DFT results

[rev-vdW-DF2] Sr3Rh4Zn2 in C2/m, (001) surface, 8.3 Å film: work function = 3.14 eV
[r2SCAN] As₂Te₃ (diarsenic tritelluride), Cl-on-Te substitution (Cl_{Te}) (3-fold site) in a sheet, 16.7% Cl-doped: height between the outermost atoms = 6.869 Å, mean distance from the doped site to its 3 nearest neighbours = 2.905 Å
[r2SCAN] monoclinic AgAuS₂ in P2₁/c, monoclinic, neutral vacant S site (Va_{S}) (site 1 of 2), 32-atom supercell, elemental reference states: formation energy = 1.90 eV
[r2SCAN+D3(BJ)] YRhPtSi2 in I-4m2: density of states within about 0.4 eV of the Fermi level = 0.475 states/eV per atom
[SOGGA] tetragonal CuMo₂Ru in P4mm, tetragonal, (1 1 0) slab, t_film = 6.7 Å (remark: doubtful: it includes the strain energy of another functional's geometry): surface energy = 2.57 J/m²
[HSE06] trigonal Pb₆STe₅ in P3̄m1, trigonal, (101̄0) slab, t_film = 3.9 Å: surface energy = 0.38 J/m²
[LDA] tetragonal MnSi₂VY in I4̄m2, tetragonal, neutral Mn antisite on the vanadium site (Mn_{V}), periodic cell with 25 atoms (remark: doubtful): density of states within about 0.4 eV of the Fermi level = 0.676 states/eV per atom, spin polarisation near the Fermi level = -7.47 %, net spin moment of the cell = 9.333 μB, largest spin moment on one atom = 2.826 μB
[LDA] rhombohedral Al₃As₃InSb in R3m, rhombohedral: theoretical widest gap near the Fermi level = 0.271 eV, theoretical gap between filled and empty levels = 0.271 eV
[BLYP] SrMgAg5, (100) film, about 7 Å thick, with Au for the outermost Ag (remark: doubtful): density of states within about 0.2 eV of the Fermi level = 0.377 states/eV per atom
[r2SCAN+rVV10] cubic CNi₆Zn₂ in Fm3̄m, cubic, (1 1 1) slab, t_film = 12.5 Å: density of states within about 0.2 eV of the Fermi level = 0.512 states/eV per atom
[HSEsol+SOC] IrRh3 in Pmmm, (110) surface, 10.9 Å film: work function = 5.31 eV
[r2SCAN] A15 Nb3Pt in Pm-3n, Lu substituting for Pt, 1 in 8: lattice constant a = 5.200 Å, mean distance from the doped site to its 12 nearest neighbours = 2.962 Å, change in volume per atom = 1.661 %
[LDA] Ti5In in P-62m: density of states within about 0.4 eV of the Fermi level = 1.259 states/eV per atom
[PBEsol] Sc2Pd4ZnIn in R-3m: density of states within about 0.2 eV of the Fermi level = 0.537 states/eV per atom, shear modulus (Hill average) = 35.02 GPa, Young's modulus (Hill average) = 96.88 GPa, elastic constant C11 = 209.4 GPa, elastic constant C12 = 111.9 GPa, elastic constant C13 = 93.85 GPa
[TM] tetragonal Ca₄NSb₂ in I4/mmm, tetragonal (remark: doubtful: it includes the strain energy of another functional's geometry): formation energy = -1.03 eV per atom
[HISS] KZrSe2F in P21/m: theoretical smallest direct gap = 2.340 eV